Simulation summary

Task: estimate the DFT (r2SCAN) result for BZBP (Pmn2₁, no. 31) (remark: signs depend on the cell's orientation).
Answer: r51 (electronic contribution) -0.50 pm/V, r13 (electronic contribution) -0.48 pm/V, r42 (electronic contribution) 0.21 pm/V, r33 (electronic contribution) 0.24 pm/V and r23 (electronic contribution) 0.20 pm/V

Task: estimate the r²SCAN and r²SCAN+rVV10 result for BiInSe₃ (Cmc2₁, no. 36) (remark: signs depend on the cell's orientation).
Answer: r33 (electronic contribution) 1.16 pm/V, r23 (electronic contribution) 0.97 pm/V, r13 (electronic contribution) -0.09 pm/V, r51 (electronic contribution) -0.10 pm/V and r42 (electronic contribution) 0.76 pm/V

Task: estimate the DFT (r2SCAN) result for CBBF (R32, no. 155) (remark: signs depend on the cell's orientation).
Answer: r11 (electronic contribution) -0.38 pm/V and r41 (electronic contribution) 0.00 pm/V

Q: What does DFT (r2SCAN) give for LaO₆PtSb (P312, no. 149) (remark: signs depend on the cell's orientation)?
A: The r22 (electronic contribution) is -0.70 pm/V and the r41 (electronic contribution) is 0.00 pm/V.